Relaxed structures from a DFT study of Cl on O's site in Al2O3 (R-3c)

They can include metastable forms and reference structures, such as a clean host or a free molecule. Learned potentials proposed many of the starting structures, and made any amorphous part.

A periodic cell (Al76ClO113, charge -1), relaxed in HSE06:
190
Lattice="4.7596 10.9917 -4.3321 7.1393 -9.6178 -4.3321 -11.8989 -1.374 -4.3321" pbc="T T T"
Al -0.046 -0.085 -10.999
Al 0.004 -2.8 -10.586
Al 2.421 1.328 -10.578
Al -2.442 1.362 -10.478
O -3.095 -5.382 -9.76
O 6.224 -0.009 -9.75
O 4.072 1.237 -9.751
O -0.922 -4.148 -9.749
O -3.115 -2.868 -9.748
O 1.656 -2.874 -9.746
O -0.727 -1.38 -9.729
O 4.033 -1.271 -9.742
O -3.363 -0.031 -9.718
O 1.45 -0.031 -9.726
O 1.952 2.846 -9.674
O -3.15 2.877 -9.692
O -1.086 4.406 -9.653
O -3.223 5.438 -9.73
O -0.891 0.989 -9.636
Al 0.002 2.758 -9.084
Al -4.764 -5.587 -8.94
Al 0.01 -5.5 -8.9
Al -2.379 -1.396 -8.895
Al 2.379 -1.388 -8.904
Al 7.136 -1.371 -8.902
Al 4.748 2.746 -8.905
Al -4.787 2.75 -8.881
Al -2.391 6.87 -8.904
Al -2.396 -4.143 -8.422
Al 2.394 -4.133 -8.425
Al -4.768 -0.007 -8.404
Al -0.01 -0.023 -8.38
Al 4.759 -0.008 -8.429
Al 9.504 -0.019 -8.416
Al -2.397 4.143 -8.379
Al 2.401 4.12 -8.407
Al -4.765 8.27 -8.422
O -1.639 -8.35 -7.61
O 0.747 -6.759 -7.587
O -3.971 -6.694 -7.579
O -6.225 -5.507 -7.6
O -1.433 -5.493 -7.581
O 3.311 -5.507 -7.577
O -4.038 -4.22 -7.575
O 0.741 -4.233 -7.582
O 5.474 -4.21 -7.648
O -1.662 -2.66 -7.572
O -6.415 -2.635 -7.584
O 3.109 -2.641 -7.586
O 7.868 -2.632 -7.591
O -3.845 -1.38 -7.572
O 0.924 -1.39 -7.571
O 5.679 -1.378 -7.585
O 10.434 -1.389 -7.592
O -6.407 -0.117 -7.575
O 3.11 -0.119 -7.59
O 7.852 -0.12 -7.572
O -4.036 1.481 -7.567
O 0.735 1.48 -7.605
O 5.475 1.475 -7.576
O -1.467 2.746 -7.602
O -6.213 2.753 -7.577
O -4.044 4.017 -7.556
O 0.728 4.02 -7.62
O 5.472 4.019 -7.566
O -6.408 5.602 -7.581
O 3.109 5.619 -7.581
O -3.852 6.892 -7.574
O 0.919 6.881 -7.594
O -6.427 8.118 -7.585
O -1.648 8.142 -7.584
O -4.005 9.724 -7.58
O -3.785 -9.711 -7.535
O -6.588 -8.353 -7.502
O -1.664 -0.157 -7.533
O 10.169 1.458 -7.536
O 3.333 2.755 -7.547
O 7.938 2.753 -7.518
O -1.685 5.644 -7.541
Al -4.792 -8.244 -7.161
Al 4.766 -2.76 -6.751
Al 2.378 1.372 -6.756
Al 0 5.499 -6.766
Al -2.303 -6.866 -6.701
Al 2.386 -6.875 -6.733
Al -7.213 -6.793 -6.668
Al -0.006 -2.753 -6.749
Al 9.51 -2.752 -6.736
Al -4.765 -2.74 -6.744
Al 7.086 1.338 -6.705
Al -7.133 1.371 -6.748
Al -2.376 1.374 -6.743
Al -4.754 5.507 -6.733
Al 4.743 5.499 -6.732
Al -2.368 9.612 -6.747
Al 2.363 -9.62 -6.26
Al 0.03 -5.472 -6.263
Al 4.769 -5.502 -6.27
Al -7.129 -1.361 -6.251
Al 2.387 -1.384 -6.266
Al 7.133 -1.393 -6.252
Al -9.457 2.772 -6.281
Al 0.004 2.755 -6.34
Al -2.38 6.875 -6.253
Al 2.379 6.879 -6.268
Al 7.081 6.886 -6.256
Al -4.759 -5.444 -6.247
Al -2.384 -1.378 -6.248
Al 4.747 2.748 -6.247
Al -4.754 2.753 -6.244
O 6.406 -5.515 -5.574
O -10.327 1.388 -5.584
O -0.721 4.239 -5.453
O 3.989 -9.738 -5.386
O 1.644 -8.129 -5.409
O 3.799 -6.868 -5.389
O -0.837 -6.814 -5.404
O -3.092 -5.603 -5.408
O 1.659 -5.587 -5.412
O -5.496 -3.958 -5.417
O -0.727 -4 -5.42
O 4.029 -4.011 -5.433
O 1.461 -2.758 -5.428
O 6.219 -2.755 -5.421
O -8.05 -2.744 -5.423
O -3.299 -2.741 -5.408
O -10.22 -1.5 -5.445
O -5.481 -1.464 -5.414
O -0.719 -1.489 -5.419
O 4.031 -1.493 -5.423
O -7.857 0.118 -5.424
O -3.101 0.115 -5.401
O 1.66 0.106 -5.442
O 6.388 0.092 -5.412
O -5.668 1.375 -5.413
O -0.919 1.381 -5.447
O 3.836 1.361 -5.42
O -7.829 2.644 -5.43
O -3.102 2.637 -5.414
O 1.651 2.638 -5.448
O 6.38 2.629 -5.386
O -5.483 4.234 -5.406
O 4.028 4.248 -5.423
O -3.306 5.494 -5.416
O 1.463 5.511 -5.448
O 6.194 5.497 -5.407
O -0.719 6.773 -5.426
O 4.027 6.763 -5.418
O 1.648 8.36 -5.418
O 6.39 8.375 -5.424
O 3.838 9.586 -5.444
Cl 6.449 -8.167 -5.274
Al -2.382 -4.121 -4.576
Al 2.396 -4.105 -4.576
Al -4.747 0.011 -4.569
Al 0.012 0.025 -4.639
Al 4.748 -0.011 -4.572
Al -9.566 0.075 -4.618
Al -2.359 4.122 -4.585
Al 2.379 4.129 -4.607
Al 4.753 8.239 -4.565
Al 4.497 -8.259 -4.411
Al 2.313 -6.82 -4.079
Al -0.002 -2.763 -4.12
Al 4.786 -2.758 -4.112
Al -4.765 -2.736 -4.1
Al -7.134 1.37 -4.104
Al -2.356 1.379 -4.092
Al 2.388 1.387 -4.106
Al -0.004 5.52 -4.131
Al 4.757 5.496 -4.093
O -1.65 -2.857 -3.257
O 3.12 -2.861 -3.27
O 0.79 -1.308 -3.302
O -1.434 -0.034 -3.271
O 3.312 0.005 -3.26
O 0.734 1.247 -3.293
O -1.622 2.858 -3.269
O 3.156 2.879 -3.316
O 0.967 4.179 -3.332
O 3.125 5.4 -3.256
O 3.068 -5.363 -3.234
O 0.907 -4.117 -3.248
O -4.029 -1.258 -3.246
O -6.204 0.005 -3.249
O -4.011 1.261 -3.237
Al -2.388 -1.377 -2.408
Al 2.449 -1.389 -2.414
Al 0.103 2.898 -2.426
Al 0.1 -0.19 -2.071

A periodic cell (Al76ClO113, charge +1), relaxed in HSE06:
190
Lattice="4.7596 10.9917 -4.3321 7.1393 -9.6178 -4.3321 -11.8989 -1.374 -4.3321" pbc="T T T"
Al -0.021 0.001 -11.066
Al -0.001 -2.746 -10.586
Al 2.372 1.378 -10.593
Al -2.387 1.382 -10.506
O -3.109 -2.859 -9.75
O 1.65 -2.86 -9.754
O -0.735 -1.257 -9.752
O 4.021 -1.263 -9.758
O 1.448 0.003 -9.758
O 4.019 1.259 -9.755
O -3.103 -5.382 -9.747
O -0.921 -4.12 -9.746
O -3.32 0.004 -9.724
O 6.198 -0.004 -9.749
O -0.729 1.266 -9.737
O -3.12 2.866 -9.718
O 1.648 2.865 -9.75
O -0.922 4.125 -9.746
O -3.112 5.383 -9.745
Al -4.751 -5.464 -8.909
Al 0.008 -5.491 -8.903
Al -2.385 -1.376 -8.902
Al 2.374 -1.375 -8.917
Al 7.126 -1.366 -8.907
Al -4.774 2.745 -8.888
Al 4.74 2.735 -8.902
Al 0.002 2.756 -8.898
Al -2.377 6.866 -8.901
Al -2.373 -4.118 -8.423
Al 2.389 -4.129 -8.422
Al -4.763 0.002 -8.402
Al 0.001 0 -8.423
Al 4.751 -0.007 -8.429
Al 9.501 -0.026 -8.415
Al -2.387 4.123 -8.41
Al 2.377 4.127 -8.416
Al -4.765 8.236 -8.429
Al -4.736 -8.126 -8.295
O -3.857 -9.594 -7.58
O -1.662 -8.351 -7.588
O 0.732 -6.761 -7.575
O -6.205 -5.501 -7.581
O -1.45 -5.492 -7.58
O 3.316 -5.508 -7.57
O -4.027 -4.222 -7.584
O 0.735 -4.239 -7.587
O 5.502 -4.243 -7.578
O -6.404 -2.641 -7.583
O -1.649 -2.635 -7.588
O 3.114 -2.642 -7.588
O 7.87 -2.627 -7.586
O -3.835 -1.373 -7.576
O 0.925 -1.378 -7.596
O 5.677 -1.379 -7.586
O 10.44 -1.376 -7.583
O -6.41 -0.116 -7.572
O -1.65 -0.11 -7.582
O 3.106 -0.118 -7.593
O 7.851 -0.108 -7.572
O -4.034 1.487 -7.568
O 0.727 1.488 -7.584
O 5.468 1.481 -7.576
O -6.218 2.749 -7.57
O 3.291 2.745 -7.582
O -1.457 2.751 -7.579
O -4.035 4.011 -7.569
O 0.726 4.013 -7.582
O 5.449 4.015 -7.572
O -6.411 5.61 -7.581
O -1.654 5.61 -7.58
O 3.103 5.609 -7.578
O -3.841 6.869 -7.585
O 0.919 6.876 -7.583
O -6.427 8.144 -7.597
O -1.658 8.133 -7.585
O -4.05 9.734 -7.598
O -6.445 -8.355 -7.546
O -4 -6.706 -7.549
O 10.174 1.481 -7.544
O 7.949 2.784 -7.503
Al 0.006 -2.751 -6.762
Al 2.378 1.366 -6.752
Al -7.152 -6.855 -6.72
Al -2.351 -6.858 -6.717
Al 2.378 -6.877 -6.735
Al 4.762 -2.755 -6.746
Al -4.756 -2.744 -6.739
Al 9.519 -2.744 -6.738
Al -7.136 1.372 -6.736
Al -2.38 1.376 -6.741
Al 7.094 1.356 -6.699
Al -4.761 5.497 -6.735
Al -0.001 5.502 -6.747
Al 4.744 5.501 -6.728
Al -2.397 9.613 -6.746
Al 2.349 -9.628 -6.264
Al 0.002 -5.495 -6.262
Al -7.124 -1.367 -6.257
Al -2.379 -1.378 -6.261
Al 2.39 -1.388 -6.275
Al 7.14 -1.375 -6.263
Al 4.745 2.748 -6.25
Al -9.484 2.766 -6.252
Al 0.004 2.758 -6.265
Al -2.385 6.871 -6.259
Al 2.378 6.868 -6.262
Al 7.13 6.853 -6.255
Al -4.755 -5.48 -6.242
Al 4.769 -5.507 -6.245
Al -4.755 2.749 -6.245
O -10.229 -1.515 -5.452
O 3.842 9.561 -5.45
O 3.975 -9.752 -5.382
Cl 6.334 -8.267 -5.415
O 1.638 -8.132 -5.405
O -0.922 -6.869 -5.414
O 3.804 -6.871 -5.382
O -3.104 -5.602 -5.405
O 1.641 -5.601 -5.41
O 6.43 -5.613 -5.397
O -5.488 -4.006 -5.412
O -0.732 -4.015 -5.424
O 4.043 -4.021 -5.416
O -8.045 -2.755 -5.423
O 1.466 -2.769 -5.441
O -3.301 -2.746 -5.416
O 6.22 -2.746 -5.421
O -5.484 -1.483 -5.413
O -0.716 -1.498 -5.44
O 4.034 -1.496 -5.42
O -7.871 0.113 -5.418
O -3.101 0.11 -5.411
O 1.662 0.104 -5.444
O 6.406 0.104 -5.409
O -10.449 1.385 -5.435
O -5.679 1.373 -5.407
O -0.919 1.378 -5.426
O 3.835 1.367 -5.415
O -7.857 2.638 -5.409
O -3.101 2.632 -5.405
O 1.651 2.638 -5.415
O 6.386 2.629 -5.389
O -5.482 4.234 -5.408
O -0.725 4.238 -5.416
O 4.027 4.233 -5.41
O -3.3 5.495 -5.411
O 1.457 5.504 -5.425
O 6.21 5.49 -5.408
O 4.028 6.748 -5.414
O -0.733 6.763 -5.419
O 6.415 8.349 -5.424
O 1.644 8.354 -5.417
Al 0.011 0 -4.657
Al -2.385 -4.119 -4.573
Al 2.393 -4.116 -4.579
Al -9.525 0.001 -4.591
Al -4.755 0.001 -4.574
Al 4.761 -0.011 -4.574
Al -2.375 4.123 -4.573
Al 2.387 4.132 -4.586
Al 4.762 8.218 -4.565
Al 4.453 -8.277 -4.406
Al 2.294 -6.817 -4.077
Al 0.002 -2.793 -4.132
Al 4.778 -2.755 -4.1
Al -4.766 -2.747 -4.094
Al -7.141 1.375 -4.089
Al -2.368 1.359 -4.098
Al 2.403 1.368 -4.109
Al -0.002 5.527 -4.116
Al 4.762 5.491 -4.084
O 0.924 -4.134 -3.252
O -1.646 -2.868 -3.261
O 3.136 -2.885 -3.258
O 0.817 -1.34 -3.328
O -1.425 -0.064 -3.287
O 3.319 -0.009 -3.26
O 0.749 1.232 -3.285
O -1.619 2.854 -3.252
O 0.955 4.173 -3.283
O 3.097 -5.384 -3.238
O -4.038 -1.264 -3.248
O -6.222 -0.001 -3.248
O -4.015 1.254 -3.235
O 3.107 2.862 -3.248
O 3.119 5.39 -3.243
Al 0.095 2.826 -2.535
Al -2.398 -1.398 -2.417
Al 2.473 -1.415 -2.421
Al 0.125 -0.283 -2.093

A periodic cell (Al76ClO113, net moment 1 μB), relaxed in HSE06:
190
Lattice="4.7596 10.9917 -4.3321 7.1393 -9.6178 -4.3321 -11.8989 -1.374 -4.3321" pbc="T T T"
Al -0.031 -0.079 -11.018
Al 0.001 -2.782 -10.583
Al 2.417 1.329 -10.587
Al -2.446 1.363 -10.489
O -3.093 -5.38 -9.757
O -0.921 -4.132 -9.744
O -3.112 -2.863 -9.748
O 1.652 -2.868 -9.747
O -0.732 -1.314 -9.735
O 4.03 -1.267 -9.747
O -3.343 -0.019 -9.714
O 1.45 -0.023 -9.731
O 6.213 -0.005 -9.75
O -0.804 1.151 -9.686
O 4.048 1.25 -9.748
O 1.773 2.848 -9.716
O -3.144 2.873 -9.696
O -0.99 4.241 -9.701
O -3.162 5.409 -9.735
Al -4.762 -5.561 -8.951
Al 0.001 2.755 -9.006
Al 0.011 -5.494 -8.901
Al -2.386 -1.393 -8.891
Al 2.379 -1.386 -8.903
Al 7.133 -1.369 -8.904
Al -4.786 2.749 -8.879
Al 4.748 2.74 -8.899
Al -2.385 6.874 -8.898
Al -2.391 -4.133 -8.425
Al 2.392 -4.132 -8.422
Al -4.767 -0.003 -8.401
Al -0.002 -0.012 -8.392
Al 4.754 -0.009 -8.427
Al 9.505 -0.02 -8.413
Al -2.394 4.13 -8.387
Al 2.388 4.124 -8.412
Al -4.759 8.261 -8.425
O -1.651 -8.353 -7.596
O 0.738 -6.76 -7.578
O -3.973 -6.694 -7.575
O -6.218 -5.514 -7.585
O -1.439 -5.489 -7.581
O 3.311 -5.506 -7.574
O -4.037 -4.223 -7.58
O 0.739 -4.235 -7.581
O 5.477 -4.213 -7.636
O -6.41 -2.638 -7.583
O -1.657 -2.648 -7.578
O 3.108 -2.64 -7.585
O 7.868 -2.629 -7.59
O -3.84 -1.376 -7.572
O 0.922 -1.385 -7.577
O 5.679 -1.376 -7.585
O 10.438 -1.38 -7.583
O -6.406 -0.118 -7.574
O -1.657 -0.132 -7.561
O 3.107 -0.119 -7.589
O 7.852 -0.114 -7.571
O -4.035 1.484 -7.566
O 0.731 1.487 -7.601
O 5.468 1.478 -7.576
O -1.46 2.745 -7.598
O -6.212 2.753 -7.575
O 3.309 2.75 -7.572
O -4.039 4.016 -7.56
O 0.725 4.015 -7.612
O 5.459 4.017 -7.571
O -6.409 5.606 -7.579
O -1.667 5.625 -7.569
O 3.107 5.616 -7.584
O -3.844 6.882 -7.58
O 0.921 6.879 -7.592
O -6.422 8.122 -7.586
O -1.648 8.135 -7.585
O -4.011 9.726 -7.586
O -3.791 -9.707 -7.534
O -6.58 -8.352 -7.499
O 10.174 1.471 -7.525
O 7.94 2.757 -7.515
Al -4.796 -8.244 -7.368
Al -0.001 -2.753 -6.75
Al 2.378 1.37 -6.751
Al 0.003 5.5 -6.759
Al -2.313 -6.855 -6.715
Al 2.383 -6.874 -6.734
Al -7.215 -6.807 -6.685
Al 4.763 -2.758 -6.75
Al -4.761 -2.74 -6.744
Al 9.513 -2.749 -6.738
Al 7.082 1.34 -6.704
Al -7.13 1.372 -6.746
Al -2.378 1.376 -6.738
Al -4.756 5.504 -6.732
Al 4.742 5.502 -6.731
Al -2.372 9.609 -6.747
Al 2.358 -9.622 -6.264
Al 0.017 -5.482 -6.261
Al 4.77 -5.5 -6.266
Al -4.754 -5.443 -6.256
Al -7.125 -1.364 -6.254
Al -2.38 -1.376 -6.25
Al 2.387 -1.383 -6.264
Al 7.135 -1.388 -6.255
Al -9.458 2.769 -6.276
Al 0.005 2.757 -6.307
Al -2.38 6.871 -6.255
Al 2.379 6.878 -6.265
Al 7.098 6.879 -6.253
Al 4.744 2.75 -6.248
Al -4.753 2.753 -6.242
O -10.336 1.386 -5.56
O 6.407 -5.526 -5.544
O 3.986 -9.742 -5.385
O 1.64 -8.131 -5.407
O 3.796 -6.867 -5.384
O -0.888 -6.849 -5.412
O -3.099 -5.604 -5.411
O 1.646 -5.593 -5.408
O -5.494 -3.986 -5.414
O -0.729 -4.006 -5.42
O 4.03 -4.013 -5.425
O 1.46 -2.758 -5.428
O 6.218 -2.752 -5.419
O -8.047 -2.748 -5.423
O -3.3 -2.744 -5.412
O -10.22 -1.504 -5.443
O -5.479 -1.475 -5.413
O -0.72 -1.488 -5.423
O 4.031 -1.493 -5.42
O -7.853 0.116 -5.421
O -3.098 0.113 -5.404
O 1.659 0.108 -5.441
O 6.396 0.097 -5.41
O -5.668 1.375 -5.41
O -0.919 1.38 -5.44
O 3.835 1.365 -5.421
O -7.832 2.644 -5.422
O -3.1 2.637 -5.411
O 1.652 2.639 -5.44
O 6.383 2.629 -5.388
O -5.482 4.235 -5.405
O -0.723 4.24 -5.444
O 4.028 4.246 -5.424
O -3.304 5.495 -5.418
O 1.462 5.51 -5.445
O 6.202 5.498 -5.406
O -0.722 6.771 -5.429
O 4.028 6.761 -5.416
O 1.648 8.36 -5.415
O 6.405 8.365 -5.42
O 3.841 9.586 -5.439
Cl 6.437 -8.171 -5.275
Al -2.382 -4.119 -4.574
Al 2.391 -4.107 -4.577
Al -4.746 0.007 -4.571
Al 0.012 0.021 -4.637
Al 4.751 -0.009 -4.573
Al -9.545 0.06 -4.629
Al -2.362 4.124 -4.579
Al 2.382 4.131 -4.601
Al 4.758 8.233 -4.566
Al 4.477 -8.269 -4.424
Al 2.304 -6.82 -4.081
Al -0.002 -2.768 -4.119
Al 4.784 -2.759 -4.108
Al -4.761 -2.74 -4.097
Al -7.134 1.372 -4.099
Al -2.356 1.378 -4.087
Al 2.39 1.386 -4.101
Al -0.003 5.522 -4.126
Al 4.76 5.497 -4.09
O -1.649 -2.858 -3.257
O 3.127 -2.87 -3.26
O 0.794 -1.313 -3.303
O -1.432 -0.034 -3.265
O 3.314 0.002 -3.259
O 0.735 1.246 -3.284
O -1.621 2.859 -3.26
O 3.152 2.878 -3.305
O 0.967 4.18 -3.321
O 3.127 5.401 -3.252
O 3.07 -5.37 -3.234
O 0.912 -4.119 -3.248
O -4.03 -1.259 -3.246
O -6.21 0.003 -3.248
O -4.013 1.26 -3.235
Al -2.388 -1.381 -2.408
Al 2.453 -1.394 -2.416
Al 0.104 2.895 -2.429
Al 0.103 -0.199 -2.072
